| crystal | symmetry | case | functional | remark | result |
|---|---|---|---|---|---|
| Zn3AsPO8 | P1, #1 | - | PBEsol+U | - | B_0 84 GPa |
| Cd5Rh6Mn | Cmmm, #65 | - | r2SCAN meta-GGA | - | ΔH_f -0.13 eV atom⁻¹ |
| HfNAt | Pmmn, #59 | - | r²SCAN+D3(BJ) | - | ΔH_f -1.67 eV atom⁻¹ |
| (101)-oriented Sr6Sb3O2 surface | I4/mmm, #139 | 9.7 Å film | HSE06 hybrid DFT | doubtful: it includes the strain energy of another functional's geometry | surface energy 0.53 J m⁻² |